Simulation summary

* amorphous SiOCN containing 11 atomic percent hydrogen (modeled as Si40O40N18C10H14), reaction Si-N + HBr → Si-Br + H-N of one molecule with one Si-N bond, at one 1.75 Å Si–N bond chosen for both a low-energy transition state and a low-energy product, with the attacked Si bonded to 2 O and 2 N and the leaving N bonded to 3 Si at 125° and 126° to the bond: PBE0-D3(BJ) on r²SCAN+rVV10 geometries (remark: the glass is a bond-switching model) calculated gap of the cell at Γ (before the molecule comes) 6.04 eV, calculated gap of the cell at Γ (with the molecule beside it, before it reacts) 6.04 eV, calculated gap of the cell at Γ (in the product) 6.11 eV
* diamond-cubic Ge (Fd-3m), nearest-neighbor P_Ge–V_Ge pair, at the measured lattice, charge -2, spin 1/2, about Cs symmetry, nucleus: Ge with 3 Ge at 2.48 to 2.53 Å, with the most spin, mean of 2 alike: DD-PBE0 on HSE06 geometries (remark: probably depends on the cell's size; sensitive to the k-mesh; the isotropic part lacks core polarization) isotropic ⁷³Ge hyperfine coupling a -145 MHz, axial ⁷³Ge hyperfine coupling b (A∥ = a + 2b) -5.02 MHz